Within r²SCAN, Os_i migration in cubic tungsten nitride (WN) in Pm-3m is found to have a Bader charge on Os at the saddle point of 0.57 e, a μ(Os) at the transition state of 0 μB, a transition-state relaxation volume of 13.2 Å3, a shortest Os-N interatomic distance at the saddle point of 2.09 angstrom and a shortest Os-W interatomic distance at the saddle point of 2.67 angstrom.